Calculated properties

Task: estimate the r2SCANh result for YBi7Cd16Sb8O48 (space group R3, rhombohedral).
Answer: ΔE_f -1.47 eV per atom

Q: What does DFT (r2SCAN) give for Pd5InSe2 (space group I4/mmm, tetragonal)?
A: The ΔE_f is -0.43 eV per atom.

Q: What does DFT (r2SCAN) give for Hf14ZrReO32 (space group P1)?
A: The ΔE_f is -3.62 eV per atom.

Q: What does DFT (r2SCAN) give for NaAu2Zn3 (space group P6/mmm, hexagonal)?
A: The ΔE_f is -0.27 eV per atom.